Calculated properties

[r2SCAN] NaLa₂Rh₃PdGe₃ (space group P4̄m2): volume = 19.1 Å³ per atom